Task: estimate the DFT (r2SCAN) result for crystalline germanium (Fd-3m) with 3.4×10²⁰ cm⁻³ of bismuth impurities occupying 0.781% of the lattice sites (r2SCAN cell size and shape kept as before doping, periodically spaced neutral dopants, local point group -43m) (remark: not checked against measurements).
Answer: mean Bi nearest-neighbour bond length 2.690 Å, displacement of the Bi atom from its ideal lattice site 0.00 Å and average nearest-neighbor distance of the replaced atom in the undoped crystal 2.458 Å